Mg/Ta co-substituted wurtzite AlN with cation-site fractions of 16.7% Mg and 8.33% Ta, zero pressure, one Al<sub>36</sub>Mg<sub>8</sub>Ta<sub>4</sub>N<sub>48</sub> SQS, single-domain state by r2SCAN+rVV10 (remark: not checked against measurements) -> elastic constant C<sub>11</sub> 340 GPa, elastic constant C<sub>12</sub> 134 GPa, elastic constant C<sub>13</sub> 113 GPa, elastic constant C<sub>33</sub> 285 GPa, elastic constant C<sub>44</sub> 104 GPa
bare copper(111), reaction Ru(tmm)(CO)3 → Ru(tmm)(CO)2* + CO* (Ru(tmm)(CO)3 = tricarbonyl(trimethylenemethane)ruthenium) at a full inhibitor layer of hexafluoroacetylacetone (enol) (bound by Hhfac → C5HO2F6* + ½ H2; 2.7 per nm²), less one molecule per cell,, 1.48 nm² periodic slab, gas held at 10 Pa by transition-state theory on r2SCAN+rVV10 (remark: not checked against measurements; the inhibitors move aside, over an unknown barrier; the product can fall back, so it assumes a further step that takes 1 s; with estimated vibrations) -> base-10 logarithm of the per-site net rate in s⁻¹ at 150 °C, assuming no competing reactions 2.3, base-10 logarithm of the per-site net rate in s⁻¹ at 250 °C, assuming no competing reactions 1.1, base-10 logarithm of the per-site net rate in s⁻¹ at 350 °C, assuming no competing reactions -1.1
N segregant at the Ta-terminated Cu(111)/WC-type TaN(0001) coincidence interface, 0.66 nm² of interface per solute atom, surface cell ratio 4:3, relative rotation 30°, residual TaN strain -0.6% / -0.6% by PBEsol (remark: the same calculation in r2SCAN missed its lab check; an idealized interface, with no sites tried inside the TaN; the conductor would break within itself first) -> Rice-Wang change in cleavage work per impurity atom (negative when embrittling), impurity left on the Cu side of the cleaved interface 1.99 eV
the reaction CH2C(O)CHCHCHCH* → CHCHCHCHC(CH)O* + H* on Ir(211) by optB88-vdW//rev-vdW-DF2 (remark: not checked against measurements) -> reaction energy for separately adsorbed reactants and products -0.19 eV
gas-phase reaction Sb(OEt)3 + HF → SbF(OEt)2 + EtOH by transition-state theory on PBE0-D3(BJ) (remark: not checked against measurements; the reactants first form a complex; the barrier from the reactants' complex may be much higher) -> log10 of the rate per molecule in s⁻¹ at a co-reactant partial pressure of 100 Pa and 200 °C 3.9, log10 of the rate per molecule in s⁻¹ at a co-reactant partial pressure of 100 Pa and 300 °C 3.6, log10 of the rate per molecule in s⁻¹ at a co-reactant partial pressure of 100 Pa and 400 °C 3.4
F⁻ attack on an Al(OH)F(H<sub>2</sub>O)-OAl(OH)<sub>2</sub>(H<sub>2</sub>O) cluster representing Al<sub>2</sub>O<sub>3</sub> with Al–O bond rupture in aqueous medium, pathway with the entering group first bound to the metal, at 1 M etchant with 3 more explicit waters by ωB97M-V/C-PCM//B3LYP-D4 (remark: this method missed its lab check; includes the metal's uptake of water; the metal may hold too few waters; forms with a further bridge, which can be much lower, were left out) -> ΔG of the reactant complex vs. separated reactants (25 °C) -28.1 kJ/mol, Gibbs free energy of the first transition state (Al-F bond formation and H transfer) relative to the separated reactants at 25 °C -16.6 kJ/mol, relative Gibbs energy ΔG of the intermediate (bond uncleaved, incoming non-water group bound to the metal, 25 °C, separated reactants as zero) -66.0 kJ/mol, G<sub>rel</sub>(TS2) at 25 °C (Al–O bond rupture, isolated reactants = 0) -43.1 kJ/mol, ΔG<sub>PC</sub> relative to isolated reactants (T = 25 °C) -45.4 kJ/mol
V(NH<sub>2</sub>)<sub>2</sub> + O⁻ channel of DEA to gaseous VO(NH<sub>2</sub>)<sub>2</sub> by CCSD(T)//ωB97X-D3(BJ) (remark: not checked against measurements; some of this molecule's thresholds have a large triples correction) -> thermodynamic threshold energy at 0 K 5.60 eV
HN(CH<sub>3</sub>)<sub>2</sub>* on Mo(110) by detailed balance with unit sticking on RPBE//rev-vdW-DF2 (remark: the same calculation in rev-vdW-DF2 missed its lab check on binding energies) -> desorption rate constant at 200 °C, log10(k/s⁻¹) 12.6, desorption rate constant at 300 °C, log10(k/s⁻¹) 13.3, desorption rate constant at 400 °C, log10(k/s⁻¹) 13.7